Computed values

According to DFT (r2SCAN), IrTa2Ti (Ama2, orthorhombic) has a Ti 3d contribution to N(EF) in states per eV per Ti atom of 0.71, a Ta 5d contribution to N(EF) in states per eV per Ta atom of 0.57 and an Ir 5d contribution to N(EF) in states per eV per Ir atom of 0.34.

At the r2SCAN+rVV10 level, BiCaSr (P4/nmm, tetragonal) shows a Sr 4d contribution to N(EF) in states per eV per Sr atom of 0.16, a Ca 3d contribution to N(EF) in states per eV per Ca atom of 0.078, a Bi 6s contribution to N(EF) in states per eV per Bi atom of 0.009 and a Bi 6p contribution to N(EF) in states per eV per Bi atom of 0.052.

At the DFT (r2SCAN) level, Au4MgCa (C2/m, monoclinic) shows a Ca 3d contribution to N(EF) in states per eV per Ca atom of 0.36 and an Au 5d contribution to N(EF) in states per eV per Au atom of 0.043.

At the DFT (r2SCAN) level, AuSc5 (C2/m, monoclinic) shows a Sc 3d contribution to N(EF) in states per eV per Sc atom of 0.82 and an Au 5d contribution to N(EF) in states per eV per Au atom of 0.11.